Simulation summary

CaZnIn in P31m, trigonal, neutral In_Zn, 27-atom simulation cell by r²SCAN => mean outward shift of the defect site's first shell of neighbours 0.103 Å, largest shift of a host atom 0.135 Å
ordered In0.5Ga0.125Al0.375N in Cm, monoclinic, neutral Va_In (site 4 of 4), 32-atom simulation cell by r²SCAN => mean outward shift of the defect site's first shell of neighbours 0.093 Å, largest shift of a host atom 0.217 Å